a single Co adatom on Pt(111) with a quarter monolayer of S by transition-state theory on r²SCAN+rVV10 (remark: not checked against measurements; the added element's arrangement is assumed) → jump rate per path along the easiest diffusion direction at 25 °C 1.9e+06 s⁻¹, jump rate per path along the easiest diffusion direction at 100 °C 3.5e+07 s⁻¹, jump rate per path along the easiest diffusion direction at 250 °C 9.4e+08 s⁻¹, jump rate per path along the easiest diffusion direction at 400 °C 5.9e+09 s⁻¹
Ge-H bond cleavage of cluster Ge(SiH3)3-H (SiGe model) by F⁻(aq) with NH4⁺(aq), direct reaction with 1 M pre-associated etchant without forming an adduct, 3 extra explicit solvent waters by PBE0-D3(BJ)/SMD//B3LYP-D4 (remark: this method missed its lab check; the change with temperature is unreliable; ωB97M-V's barriers for Ge and SiGe are far above those from measured etch rates) → log10 of the Eyring rate constant per bond (s⁻¹) at 80 °C and 1 M preassociated etchant -10.4
an O vacancy holding one H in amorphous In-Y oxide (In:Y = 5:1), charge -1, with H bonded to In at 1.81 Å, In at 2.00 Å, and 2.47 Å from the nearest O by r2SCAN (remark: a learned potential made the glass; this method's wavenumbers just missed their lab check) → highest harmonic wavenumber of H 1595 cm-1, Bader charge of the hydrogen atom -0.45 e
the reaction Mo(C6H6)2* → Mo(C6H6)* + C6H6* on Si-terminated hexagonal MoSi2(10-11) by r²SCAN+rVV10//rev-vdW-DF2 (remark: this method puts whole depositions too far uphill) → ΔE of reaction with adsorbates at infinite separation -2.22 eV
reaction AlH3(N(CH3)3)* → AlH3* + N(CH3)3* on Mo(110) precovered with 3.6 N(CH3)2 per nm², slab cell with a surface area of 1.12 nm² by optB88-vdW//rev-vdW-DF2 (remark: the same calculation in rev-vdW-DF2 missed its lab check on clean surfaces' barriers; the layer rearranges into a higher form than its reference, and a lower one may exist; no saddle, and the path may rise further) → highest energy on the proposed pathway, relative to the vapor-phase reactant -0.46 eV
N vacancy with 2 F atoms added near the interface between Si3N4 and the polar faces of GaN, 1.4 Å from the N-face GaN (000-1) interface (interface 2) into the amorphous Si3N4 by HISS (remark: one site in one model; not checked against measurements) → binding energy of 2 F relative to free atoms (positive = bound), in charge state +1 before and after 9.61 eV, binding energy of 2 F relative to free atoms (positive = bound), in charge state 0 before and after 10.01 eV, binding energy of 2 F relative to free atoms (positive = bound), in charge state -1 before and after 10.91 eV, energy to remove 2 F atoms to the free-atom limit, Fermi level at the top of the GaN valence band 10.79 eV, E_b relative to 2 isolated F atoms (E_b > 0 if bound), E_F at midgap of GaN 9.61 eV, energy to remove 2 F atoms to the free-atom limit, Fermi level at the bottom of the GaN conduction band 10.91 eV
a-InGaZnO (In:Ga:Zn = 1:4:1), Ga atom (bonded to 5 O; 2.63 Å from the defect) at an O vacancy (charge +2; the missing O was bonded to 2 Ga and 1 Zn; nearest metals Ga at 1.9 Å, Zn at 2.1 Å, Ga at 2.6 Å, Ga at 3.4 Å and Ga at 3.4 Å) by r2SCAN (remark: not checked against measurements; a learned potential made the glass; includes a lasting rearrangement of the glass; without the cell's charged background, about 0.2 eV higher per unit of positive charge; with the core hole its sign may differ) → initial-state contribution to the Ga 1s binding energy shift from the average over Ga atoms in the defect-free film 0.15 eV, initial-state contribution to the Ga 1s binding energy shift, referenced to the same atom with no defect present 0.18 eV
corundum (Al2O3), complex formed by Ga replacing Al and Ga replacing Al, charge -1, spin 1/2, about C1 symmetry, nucleus: O with 3 Al at 1.81 to 1.92 Å and 1 Ga at 2.00 Å, 2.0 Å from the atom with the most spin by PBEsol on HSE06 geometries (remark: this charge is never the stable one) → isotropic hyperfine interaction with the oxygen-17 nucleus -149 MHz, uniaxial hyperfine constant b of the oxygen-17 nucleus (A∥ = a + 2b) -14.1 MHz, ¹⁷O quadrupole coupling constant 1.79 MHz, spin-up minus spin-down electron count in the atom's Voronoi cell 0.099 electrons
CH3 adsorbed on Al/Rh-terminated RhAl(110) precovered with 15.8 Al per nm², 1.01 nm² cell by rev-vdW-DF2 (remark: the surface itself rearranges) → shortest adsorbate-to-substrate C–Al bond distance 1.98 Å, C–H bond length in the adsorbate 1.10 Å
SiH3N(CH3)2 adsorbed on Si-terminated NbSi2(10-12) precovered with 9.1 Cl per nm², 1.53 nm² cell by RPBE//rev-vdW-DF2 (remark: the layer has a lower arrangement that the search missed; the search may have missed a lower arrangement of the layer; may include a further rebuilding of the surface; a rough estimate, and no saddle; the path's top lies elsewhere) → E_pen through the adlayer (relative to the gas phase) 1.81 eV
clean nickel (111) surface, ordered monolayer of the thiol C6H6S (R-SH → RS* + ½ H2, R = phenyl) by optB88-vdW on rev-vdW-DF2 geometries (remark: not checked against measurements; a small difference, which magnifies errors; at one density or more, a ring has leant over, and binds through its carbons) → differential reaction energy per molecule from 3.21 to 3.85 molecules/nm² (negative = favorable) -2.0 eV, differential reaction energy per molecule from 3.85 to 4.81 molecules/nm² (negative = favorable) -2.0 eV
Zn2SnO4 (P4122) with Ge on 3.12% of the Zn sites (7.7×10²⁰ cm⁻³), periodic array of neutral dopants, site beside 6 O, at the undoped r2SCAN lattice, site symmetry 2, no spin-orbit coupling by LAK on r²SCAN geometries (remark: the same calculation in HSE06 missed its lab check; another form is close in energy, and other methods may prefer it) → c-axis electron conductivity mass of the pristine host under equivalent rigid-band n-type doping 0.460 m0, optical effective mass for E ⊥ c (pure host, rigid bands, equal electron count) 0.470 m0
antiparallel bilayer of Sb2Te3 with its upper layer shifted 5/12 of the cell's long diagonal from AbCaB BaCbA stacking, sites lettered from the bottom, anions in capitals, AbCaB CbAcB is at 1/3 by r²SCAN+rVV10 (remark: not checked against measurements) → energy relative to AbCaB CbAcB stacking 16.13 meV per unit cell, van der Waals gap (distance between facing atomic planes) 3.177 Å, out-of-plane potential difference (top minus bottom, in vacuum) 30.9 mV
a shorted capacitor of polar (Pca21) Hf0.5Zr0.5O2 (001) between Cu(111) electrodes, 8 cation planes thick, ordered alloy, fcc Cu strained to fit the film, abrupt single-domain model, polarization counted from cubic fluorite by RPBE on r²SCAN+rVV10 geometries (remark: not checked against measurements) → E_z in the film (+z along the out-of-plane polarization) 4.8 MV/cm
bare Ru(0001), band of the bend of CH bonded to two C and Ru (mixed with the C-C stretch of CH bonded to two C and Ru; the highest in wavenumber of 7 such; one mode per cell) at the reacting site after the step aniline → NHPh* + H* (aniline dissociates at a bond to H), 1.0 nm² cell by rev-vdW-DF2 (remark: not checked against measurements; the product may have lower forms) → IR band intensity per simulation cell (electric field along the surface normal) 0.3 km/mol
amorphous Ga-Zn oxide (Ga:Zn = 2:1), O atom (neighbours Ga at 1.84 Å (which has 4 O), Ga at 1.88 Å (4 O), Ga at 1.92 Å (5 O); 1.85 Å from the defect) at an O vacancy (charge +2; the missing O was bonded to 2 Ga and 1 Zn; nearest metals Ga at 1.9 Å, Ga at 2.2 Å, Zn at 2.5 Å, Ga at 3.4 Å and Ga at 3.5 Å) by LAK with a full core hole on r²SCAN geometries (remark: such values missed their lab check; a learned potential made the glass) → O K-edge XANES onset shift (same atom, with defect minus without) 0.30 eV, O K-edge XAS centroid shift vs. the same atom in the defect-free structure -0.16 eV